Relaxed structures from a DFT study of Sb on As's site at the As core of the 30° Shockley partial in GaAs (F-43m)

They can include metastable forms and reference structures, such as a clean host or a free molecule. Learned potentials proposed many of the starting structures, and made any amorphous part.

The defect in the dipole's cell (As287Ga288Sb), relaxed in r2SCAN:
576
Lattice="21.4436 -19.6645 0.9696 20.3312 19.6645 -0.8532 0 0 16.0337" pbc="T T T"
As 12.493 9.41 -0.363
Ga 28.723 10.221 -0.286
As 17.199 6.136 -0.185
As 24.152 6.121 -0.153
Ga 19.519 6.943 -0.152
Ga 26.458 6.933 -0.206
As 19.49 9.396 -0.165
As 26.426 9.385 -0.21
Ga 14.83 10.217 -0.235
Ga 21.806 10.207 -0.158
As 14.855 12.677 -0.207
Ga 24.114 13.477 -0.151
Ga 17.265 3.685 -0.119
Ga 24.219 3.669 -0.098
As 21.805 12.662 -0.123
Ga 17.187 13.488 -0.133
As 24.14 15.933 -0.077
Ga 22.029 0.399 0.045
As 17.25 15.943 -0.047
Ga 19.58 16.778 -0.02
As 12.985 -0.443 0.147
Ga 15.232 0.415 0.064
Ga 26.861 -2.858 0.236
Ga 12.985 -2.911 0.283
As 31.642 -3.585 0.393
Ga 10.736 -6.318 0.48
Ga 31.623 -6.066 0.493
As 10.76 -3.912 0.488
As 8.392 -7.01 0.595
Ga 6.106 -2.9 0.716
Ga 33.999 -2.807 0.859
As 6.121 -0.421 0.888
Ga 3.884 0.443 0.983
As 41.219 -0.423 1.1
Ga 38.93 0.412 1.159
As 4.211 2.888 1.205
As 34.16 -0.366 1.278
Ga 6.565 3.71 1.275
As 6.63 6.162 1.372
Ga 34.488 3.745 1.505
As 34.527 6.186 1.535
Ga 8.981 6.934 1.553
Ga 11.328 10.257 1.615
As 11.424 2.808 1.68
As 32.189 2.994 1.674
As 13.688 6.131 1.718
Ga 29.909 6.993 1.672
As 29.892 9.432 1.694
Ga 13.743 3.675 1.792
Ga 27.68 3.676 1.849
As 27.622 6.132 1.79
Ga 16.018 6.947 1.803
As 16 9.403 1.783
As 22.962 9.388 1.842
Ga 18.326 10.213 1.836
Ga 25.271 10.2 1.803
As 25.262 12.651 1.834
As 9.581 -0.621 1.873
As 18.437 2.858 1.909
As 25.383 2.854 1.909
Ga 20.749 3.672 1.919
As 20.682 6.124 1.861
Ga 22.994 6.936 1.852
As 18.339 12.669 1.873
Ga 20.658 13.487 1.892
As 23.221 -0.42 2.047
As 30.042 -0.409 1.953
Ga 25.521 0.402 2.008
As 20.708 15.942 1.976
Ga 23.023 16.774 1.957
As 16.294 -0.415 2.121
Ga 11.772 0.398 2.093
Ga 18.588 0.41 2.072
As 18.727 -16.789 2.208
Ga 21.038 -15.956 2.175
As 21.045 -3.686 2.19
Ga 16.411 -2.869 2.217
Ga 23.357 -2.87 2.191
As 21.105 -13.501 2.25
Ga 16.498 -12.67 2.311
Ga 23.424 -12.682 2.26
As 16.503 -10.22 2.334
As 23.448 -10.226 2.288
Ga 18.811 -9.405 2.29
Ga 25.772 -9.411 2.331
As 18.79 -6.953 2.273
As 25.767 -6.955 2.305
Ga 21.101 -6.138 2.256
As 14.116 -3.702 2.303
As 28.052 -3.678 2.283
Ga 30.373 -2.821 2.319
Ga 14.157 -6.158 2.351
Ga 28.093 -6.134 2.376
Ga 9.558 -3.02 2.427
Ga 32.168 0.653 2.375
As 30.449 -10.255 2.481
Ga 11.879 -9.452 2.469
As 11.867 -7.011 2.502
As 32.793 -6.932 2.533
Ga 7.233 -6.203 2.614
As 7.249 -3.758 2.671
Ga 35.135 -6.149 2.755
As 35.189 -3.692 2.841
Ga 7.486 0.421 2.779
Ga 37.545 -2.89 2.936
As 2.815 -0.425 2.987
Ga 0.535 0.422 3.041
As 37.787 -0.437 3.146
Ga 35.505 0.365 3.242
As 7.787 2.839 3.259
As 35.615 2.853 3.459
Ga 10.165 3.591 3.603
As 10.162 6.076 3.59
Ga 33.38 6.983 3.561
As 12.494 9.407 3.646
Ga 31.083 3.845 3.689
As 31.05 6.259 3.679
Ga 12.492 6.933 3.696
Ga 28.737 10.221 3.719
As 14.929 2.854 3.842
As 28.841 2.859 3.841
As 17.191 6.126 3.824
Ga 26.466 6.946 3.799
As 19.49 9.394 3.842
As 26.433 9.398 3.797
Ga 14.826 10.221 3.774
Ga 21.808 10.209 3.85
As 14.846 12.683 3.804
As 21.92 2.854 3.933
Ga 17.255 3.672 3.892
Ga 24.222 3.67 3.908
As 24.161 6.124 3.853
Ga 19.513 6.939 3.857
As 21.816 12.666 3.883
Ga 17.178 13.488 3.88
Ga 24.129 13.486 3.856
As 24.178 15.945 3.93
Ga 22.067 0.403 4.043
Ga 28.914 0.379 3.979
As 17.232 15.944 3.973
Ga 19.559 16.775 3.994
As 19.775 -0.418 4.066
As 26.629 -0.423 4.056
Ga 15.072 0.411 4.093
As 22.178 -16.781 4.174
Ga 17.576 -15.964 4.23
Ga 24.506 -15.948 4.185
As 17.58 -3.691 4.217
As 24.532 -3.692 4.219
Ga 19.881 -2.869 4.185
As 12.753 -0.435 4.205
As 17.639 -13.506 4.298
As 24.58 -13.494 4.269
Ga 19.948 -12.683 4.263
Ga 26.911 -12.675 4.335
As 19.965 -10.227 4.291
Ga 22.281 -9.41 4.289
As 15.329 -6.964 4.339
As 22.266 -6.956 4.27
Ga 17.633 -6.143 4.279
Ga 24.586 -6.144 4.294
Ga 12.945 -2.886 4.301
Ga 26.849 -2.866 4.252
As 13.052 -10.247 4.44
As 26.948 -10.216 4.351
Ga 15.35 -9.413 4.35
As 29.298 -6.932 4.407
As 31.658 -3.583 4.398
Ga 29.284 -9.404 4.458
Ga 10.676 -6.153 4.492
Ga 31.628 -6.065 4.498
As 10.645 -3.677 4.509
As 8.385 -6.995 4.603
Ga 6.165 -2.902 4.723
As 6.396 -0.436 4.832
Ga 34.038 -2.845 4.852
Ga 4.075 0.42 4.945
Ga 32.254 0.648 4.858
As 41.143 -0.425 5.132
Ga 38.858 0.415 5.204
As 4.243 2.877 5.203
As 34.377 -0.433 5.273
Ga 6.591 3.682 5.261
As 6.644 6.143 5.365
Ga 34.51 3.748 5.483
As 34.536 6.187 5.543
As 32.227 2.972 5.637
Ga 8.985 6.933 5.555
Ga 11.327 10.258 5.622
As 11.384 2.786 5.708
As 13.677 6.114 5.731
Ga 29.904 7.003 5.71
As 29.89 9.44 5.714
Ga 13.723 3.65 5.811
Ga 27.672 3.682 5.827
As 27.618 6.137 5.798
Ga 16.01 6.936 5.811
As 15.997 9.395 5.788
As 22.961 9.386 5.849
Ga 18.325 10.207 5.843
Ga 25.27 10.196 5.813
As 25.257 12.646 5.849
As 30.243 -0.352 5.947
As 18.441 2.858 5.914
As 25.377 2.855 5.918
Ga 20.752 3.671 5.925
As 20.683 6.123 5.867
Ga 22.995 6.934 5.857
As 18.342 12.664 5.877
Ga 20.661 13.486 5.895
Ga 18.603 0.409 6.042
Ga 25.486 0.402 6.047
As 20.715 15.942 5.974
Ga 23.03 16.78 5.951
As 16.314 -0.422 6.063
As 23.198 -0.423 6.074
As 18.712 -16.787 6.221
Ga 21.027 -15.954 6.188
As 21.042 -3.687 6.204
Ga 16.416 -2.875 6.21
Ga 23.353 -2.872 6.203
As 21.099 -13.499 6.261
Ga 16.504 -12.668 6.317
Ga 23.418 -12.674 6.271
As 16.505 -10.219 6.346
As 23.449 -10.219 6.297
Ga 18.812 -9.405 6.301
Ga 25.774 -9.402 6.343
As 18.79 -6.954 6.287
As 25.775 -6.945 6.314
Ga 14.164 -6.165 6.346
Ga 21.101 -6.139 6.268
As 14.124 -3.712 6.285
As 28.075 -3.659 6.287
Ga 30.401 -2.784 6.317
Ga 11.631 0.385 6.27
Ga 11.879 -9.452 6.442
As 11.87 -7.011 6.439
Ga 28.104 -6.12 6.382
As 30.45 -10.256 6.487
As 32.789 -6.932 6.544
Ga 7.228 -6.216 6.633
Ga 9.524 -3.011 6.626
As 7.225 -3.775 6.715
Ga 35.129 -6.147 6.775
As 35.173 -3.689 6.877
As 2.861 -0.416 6.918
Ga 37.523 -2.879 6.956
Ga 0.573 0.422 6.994
Ga 7.348 0.435 6.954
As 37.698 -0.419 7.201
As 9.518 -0.615 7.257
Ga 35.405 0.443 7.333
As 7.756 2.856 7.287
As 35.598 2.899 7.481
Ga 10.147 3.606 7.625
As 10.154 6.085 7.601
Ga 33.374 6.985 7.565
Ga 31.085 3.725 7.674
As 31.07 6.177 7.676
Ga 12.489 6.936 7.705
As 12.494 9.409 7.653
Ga 28.724 10.222 7.731
As 14.951 2.853 7.848
As 28.814 2.883 7.839
As 17.197 6.133 7.831
Ga 26.459 6.935 7.811
As 26.427 9.386 7.807
Ga 14.829 10.216 7.781
As 14.854 12.676 7.809
Ga 29.001 0.439 7.912
As 21.916 2.851 7.943
Ga 17.264 3.682 7.896
Ga 24.221 3.67 7.918
As 24.153 6.122 7.864
Ga 19.518 6.942 7.864
As 19.489 9.395 7.851
Ga 21.806 10.207 7.858
As 21.805 12.661 7.893
Ga 17.186 13.487 7.883
Ga 24.115 13.477 7.866
As 24.136 15.931 7.941
As 26.701 -0.41 8.033
As 17.248 15.942 7.969
Ga 19.578 16.777 7.996
As 19.735 -0.416 8.079
Ga 15.22 0.414 8.068
Ga 22.034 0.4 8.061
As 22.189 -16.782 8.172
Ga 17.575 -15.958 8.246
Ga 24.517 -15.952 8.183
As 17.567 -3.688 8.227
As 24.542 -3.683 8.225
Ga 19.871 -2.868 8.194
As 12.974 -0.458 8.155
As 17.637 -13.501 8.309
As 24.585 -13.497 8.268
Ga 19.947 -12.681 8.274
Ga 26.919 -12.692 8.333
As 19.968 -10.225 8.301
Ga 22.283 -9.407 8.299
As 15.317 -6.964 8.35
As 22.272 -6.953 8.278
Ga 17.623 -6.141 8.289
Ga 24.591 -6.136 8.301
Ga 12.99 -2.92 8.303
Ga 26.862 -2.858 8.252
As 13.033 -10.232 8.443
As 26.95 -10.228 8.356
Ga 15.34 -9.415 8.359
As 29.293 -6.934 8.416
As 31.642 -3.585 8.41
Ga 29.283 -9.407 8.464
Ga 10.731 -6.31 8.485
Ga 31.622 -6.066 8.509
As 10.76 -3.9 8.491
As 8.392 -7.008 8.613
Ga 6.099 -2.901 8.737
Ga 33.998 -2.807 8.876
As 6.136 -0.426 8.881
Ga 3.897 0.445 8.983
As 41.211 -0.423 9.112
Ga 38.924 0.412 9.174
As 4.217 2.887 9.221
As 34.159 -0.366 9.295
Ga 6.58 3.689 9.284
As 6.636 6.147 9.384
Ga 34.488 3.744 9.522
As 34.527 6.186 9.553
Ga 8.981 6.935 9.569
Ga 11.328 10.257 9.631
As 11.43 2.811 9.693
As 32.189 2.993 9.691
As 13.691 6.132 9.735
Ga 29.909 6.991 9.687
As 29.893 9.43 9.709
As 9.584 -0.623 9.79
Ga 13.747 3.676 9.811
As 27.622 6.131 9.806
Ga 16.019 6.947 9.82
As 16.001 9.403 9.799
Ga 25.272 10.2 9.82
As 18.438 2.858 9.924
As 25.383 2.854 9.926
Ga 20.75 3.672 9.935
Ga 27.68 3.676 9.866
As 20.682 6.124 9.876
Ga 22.995 6.936 9.868
As 22.962 9.389 9.858
Ga 18.326 10.213 9.853
As 18.338 12.669 9.889
As 25.263 12.652 9.851
Ga 20.657 13.486 9.908
As 30.042 -0.409 9.971
Ga 25.522 0.402 10.025
As 20.705 15.942 9.992
Ga 23.019 16.773 9.973
As 16.296 -0.417 10.12
As 23.222 -0.42 10.065
Ga 11.771 0.398 10.085
Ga 18.589 0.409 10.081
As 18.725 -16.788 10.224
Ga 21.036 -15.955 10.191
As 21.046 -3.686 10.207
Ga 16.416 -2.87 10.231
Ga 23.357 -2.87 10.208
As 21.103 -13.501 10.267
Ga 16.497 -12.671 10.328
Ga 23.422 -12.681 10.276
As 23.448 -10.225 10.305
Ga 18.811 -9.406 10.307
Ga 25.772 -9.409 10.346
As 18.791 -6.954 10.291
As 25.766 -6.954 10.321
Ga 21.102 -6.138 10.274
As 14.124 -3.709 10.319
As 28.052 -3.678 10.3
Ga 30.373 -2.821 10.336
As 16.503 -10.221 10.352
Ga 14.161 -6.164 10.366
Ga 28.093 -6.133 10.393
Ga 9.556 -3.017 10.421
Ga 32.168 0.653 10.393
As 30.449 -10.254 10.497
Ga 11.881 -9.457 10.477
As 11.871 -7.018 10.5
As 32.793 -6.932 10.549
Ga 7.234 -6.202 10.633
As 7.249 -3.755 10.689
Ga 35.135 -6.148 10.771
Ga 7.486 0.42 10.768
As 35.189 -3.692 10.858
Ga 37.544 -2.889 10.952
As 2.808 -0.425 10.981
Ga 0.53 0.423 11.046
As 37.787 -0.437 11.163
Ga 35.505 0.365 11.26
As 7.799 2.834 11.279
As 35.615 2.854 11.477
Ga 10.178 3.599 11.617
As 10.165 6.081 11.605
Ga 33.379 6.985 11.578
Ga 31.083 3.845 11.706
As 31.05 6.259 11.696
Ga 12.496 6.938 11.712
As 12.495 9.411 11.662
Ga 28.736 10.216 11.734
As 17.194 6.129 11.84
Ga 26.465 6.944 11.816
As 26.431 9.394 11.813
Ga 14.828 10.224 11.79
As 14.847 12.685 11.82
As 14.936 2.857 11.858
As 21.919 2.853 11.949
As 28.841 2.859 11.858
Ga 17.26 3.675 11.908
Ga 24.221 3.669 11.924
As 24.159 6.123 11.87
Ga 19.515 6.94 11.873
As 19.491 9.395 11.859
Ga 21.808 10.209 11.866
As 21.814 12.666 11.899
Ga 17.179 13.49 11.897
Ga 24.128 13.485 11.872
As 24.175 15.945 11.946
Ga 28.914 0.379 11.996
As 17.232 15.945 11.99
Ga 19.56 16.776 12.011
As 19.771 -0.417 12.08
As 26.628 -0.422 12.074
Ga 15.089 0.412 12.09
Ga 22.064 0.403 12.059
As 22.177 -16.781 12.187
Ga 17.575 -15.964 12.247
Ga 24.504 -15.948 12.197
As 17.581 -3.69 12.234
As 24.531 -3.691 12.236
Ga 19.882 -2.869 12.201
As 12.778 -0.441 12.183
As 17.638 -13.505 12.315
As 24.58 -13.493 12.283
Ga 19.947 -12.683 12.28
Ga 26.91 -12.674 12.342
As 19.965 -10.226 12.309
Ga 22.28 -9.409 12.306
As 22.266 -6.955 12.287
Ga 17.632 -6.142 12.296
Ga 24.586 -6.143 12.311
Ga 12.952 -2.895 12.315
Ga 26.849 -2.866 12.269
As 26.948 -10.215 12.364
Ga 15.349 -9.414 12.367
As 15.329 -6.966 12.357
As 29.298 -6.931 12.423
As 31.659 -3.583 12.415
As 13.051 -10.245 12.455
Ga 29.284 -9.404 12.474
Ga 10.683 -6.177 12.488
Ga 31.629 -6.065 12.515
As 10.658 -3.708 12.488
As 8.385 -7.002 12.618
Ga 6.161 -2.901 12.742
As 6.364 -0.428 12.823
Ga 34.039 -2.845 12.869
Ga 4.05 0.422 12.939
Ga 32.255 0.649 12.876
As 41.148 -0.424 13.146
Ga 38.861 0.415 13.22
As 4.237 2.878 13.215
As 34.377 -0.432 13.291
Ga 6.581 3.699 13.264
As 6.641 6.155 13.374
Ga 34.51 3.75 13.501
As 34.535 6.19 13.561
Ga 8.986 6.934 13.571
Ga 11.328 10.259 13.639
As 11.417 2.83 13.718
As 32.227 2.973 13.655
As 13.69 6.136 13.748
Ga 29.903 7.002 13.727
As 29.89 9.439 13.731
Ga 13.747 3.681 13.827
Ga 27.671 3.681 13.844
As 27.617 6.137 13.815
Ga 16.02 6.949 13.829
As 16.003 9.404 13.805
Ga 25.264 10.186 13.83
As 18.441 2.857 13.931
As 25.376 2.854 13.936
Ga 20.751 3.67 13.943
As 20.681 6.121 13.884
Ga 22.993 6.93 13.874
As 22.956 9.381 13.866
Ga 18.329 10.213 13.86
As 25.245 12.632 13.865
As 18.344 12.668 13.894
Ga 20.663 13.488 13.912
As 30.243 -0.352 13.965
As 20.716 15.944 13.991
Ga 23.03 16.783 13.969
As 16.309 -0.419 14.079
As 23.195 -0.423 14.091
Ga 18.599 0.408 14.058
Ga 25.484 0.401 14.064
As 18.713 -16.787 14.237
Ga 21.027 -15.954 14.203
As 21.041 -3.687 14.222
Ga 16.415 -2.872 14.226
Ga 23.352 -2.873 14.22
Ga 11.739 0.442 14.231
As 21.1 -13.499 14.277
Ga 16.503 -12.667 14.335
Ga 23.418 -12.674 14.287
As 23.449 -10.219 14.313
Ga 18.811 -9.404 14.319
As 18.788 -6.952 14.305
As 25.775 -6.945 14.33
Ga 21.099 -6.139 14.286
As 14.123 -3.711 14.304
As 28.075 -3.659 14.304
Ga 30.401 -2.784 14.334
As 16.504 -10.218 14.364
Ga 25.775 -9.403 14.358
Ga 14.162 -6.165 14.362
Ga 28.104 -6.12 14.399
As 30.45 -10.255 14.504
Ga 11.878 -9.45 14.459
As 11.867 -7.01 14.455
As 32.789 -6.931 14.561
Ga 7.214 -6.238 14.648
Ga 9.53 -3.13 14.603
As 7.211 -3.804 14.725
Ga 35.13 -6.146 14.792
As 35.174 -3.688 14.894
As 2.865 -0.414 14.935
Ga 37.525 -2.878 14.974
Ga 0.575 0.421 15.01
Ga 7.208 0.508 14.958
Sb 9.511 -0.594 15.216
As 37.703 -0.419 15.219
As 7.728 2.897 15.302
Ga 35.408 0.443 15.35
As 35.599 2.9 15.497
Ga 10.147 3.599 15.64
As 10.152 6.082 15.618
Ga 33.372 6.99 15.584
Ga 31.085 3.727 15.692
As 31.07 6.179 15.694
Ga 12.488 6.937 15.722
Ga 29 0.439 15.928
As 14.954 2.855 15.866
As 28.813 2.884 15.856
As 26.7 -0.41 16.049
As 21.915 2.851 15.961
As 19.729 -0.416 16.098
As 22.188 -16.783 16.188
Ga 24.515 -15.951 16.199
As 17.563 -3.686 16.245
As 24.541 -3.684 16.242
Ga 19.868 -2.867 16.211
Ga 17.576 -15.959 16.263
As 17.638 -13.501 16.326
As 24.585 -13.497 16.284
Ga 19.948 -12.681 16.291
Ga 26.917 -12.688 16.348
As 19.968 -10.225 16.317
Ga 22.284 -9.407 16.315
As 22.272 -6.953 16.295
Ga 17.62 -6.139 16.306
Ga 24.592 -6.138 16.318
As 26.95 -10.225 16.372
Ga 15.338 -9.413 16.377
As 15.313 -6.96 16.369
As 29.294 -6.934 16.433
As 13.03 -10.226 16.464
Ga 29.283 -9.408 16.481
